compound & space group & system & theory & remark & electron band mass [m_e] & lab value \\
\hline
cubic CsPbBr$_{3}$ & Pm$\bar{3}$m & +1.2% [110] uniaxial strain & DFT-PBEsol & - & 0.19 & - \\
In2Te5 & I4/m & - & LAK & doubtful & 0.28 & - \\
TiGeO4 & Pnc2 & - & DFT-PBEsol & - & 1.35 & - \\
Mg$_{3}$ZnS$_{3}$Se & Pmm2 & -3% (001) biaxial strain, out-of-plane dimension fixed & DFT-PBEsol & - & 0.23 & - \\
MgZnSc$_{4}$O$_{8}$ & F$\bar{4}$3m & - & WC & - & 0.56 & - \\
Sc2YAlO6 & Cm & - & DFT-PBEsol & doubtful & 1.91 & - \\
SnSiO$_{4}$ & P6$_{3}$ & - & DFT (LDA) & - & 0.57 & - \\
HfSi$_{7}$C$_{8}$ & Pm & - & DFT-PBEsol & doubtful & 0.57 & - \\
BaSrTi$_{2}$O$_{6}$ & P4/mmm & -1% [001] uniaxial strain & DFT-PBE & - & 0.60 & - \\
Ba$_{2}$LaTaO$_{6}$ & R$\bar{3}$ & +4.5% (0001) biaxial strain, out-of-plane dimension fixed & PW91 & - & 0.76 & - \\
LaLuAl2O6 & R32 & - & DFT (r2SCAN) & - & 1.54 & - \\
rhombohedral BiAlO$_{3}$ & R3c & - & r2SCAN+D4 & - & 0.38 & - \\
Si$_{3}$Ge$_{3}$N$_{8}$ & R3 & - & DFT-PBE & - & 0.34 & - \\
SnSi$_{7}$C$_{8}$ & P3m1 & +2.4% (0001) biaxial strain, out-of-plane dimension fixed & GFN1-xTB (tight binding) & - & 0.70 & - \\
Pb4Sn2Nb2O13 & Imm2 & - & DFT (LDA) & - & 0.35 & - \\
orthorhombic tridymite (SiO$_{2}$) & C222$_{1}$ & [010] axis strained by +3%, remaining dimensions unchanged & DFT-PBEsol & - & 0.56 & SiO2 (amorphous): electron mass = 0.5 m_e (film, tunnelling effective mass, thermally grown thin oxide, Fowler-Nordheim tunnelling) \\
LaScB$_{2}$S$_{6}$ & R$\bar{3}$ & - & DFT-PBEsol & - & 0.97 & - \\
Ruddlesden-Popper Sr$_{2}$TiO$_{4}$ & I4/mmm & at 8 gigapascals & DFT-PBEsol & doubtful & 0.56 & - \\
YScAl2O6 & I-42m & - & DFT-PBE & - & 1.11 & - \\
KLiNb2O6 & C2 & +2.4% biaxial strain in the (001) plane, other dimensions held & rSCAN & doubtful & 2.59 & - \\
half-Heusler LiZnP & - & +1.5% [110] uniaxial strain & DFT-PBEsol & - & 0.32 & - \\
Pb$_{2}$TiSnO$_{6}$ & Pmm2 & - & DFT-PBEsol & - & 0.60 & - \\
Zr$_{3}$GeO$_{8}$ & Pmmm & [010] axis strained by +3%, remaining dimensions unchanged & DFT-PBE & - & 0.32 & - \\
ZrSn$_{2}$S$_{5}$Se & - & two-dimensional (2D) nanosheet & DFT-PBE & doubtful & 0.39 & - \\